MgZn2O3 (Cm) by r2SCAN -> lattice constant a 11.77 Å, lattice constant b 3.257 Å, lattice constant c 7.642 Å, density 4.745 g/cm³, mean distance to the nearest neighbour 1.969 Å, β of the conventional cell 104.0 °
Al6CoCu4Ir (P2/m), under 4 GPa by PBEsol -> lattice constant a 4.861 Å, lattice constant b 4.662 Å, lattice constant c 6.977 Å, density 7.011 g/cm³, mean distance to the nearest neighbour 2.460 Å, shortest distance from Cu to its first shell of neighbours 2.321 Å